Calculated properties

Task: estimate the HSE06 hybrid DFT result for B_O in zircon (ZrSiO₄).
Answer: minimum B–Si interatomic distance in charge state -3 1.78 Å and Δr(B) from the lattice site, q = -3 0.16 Å